DFT results

At the DFT (LDA) level, the (001) surface of Pb2RuBiO6 (space group P21/c) (8.3 Å film) (remark: not the ground state) shows a calculated VBM–CBM gap of 0.0 eV.